DFT results

At the DFT-PBE level, MoWO₆ (space group P4mm) (remark: doubtful: the cell and its end members may not have kept one structure) shows a mixing energy relative to WO₃ and MoO₃ in the P4/nmm structure of 4.364 meV atom⁻¹.